Ag2MnO6Te in P-31c by r²SCAN+U → E_f -1.12 eV atom⁻¹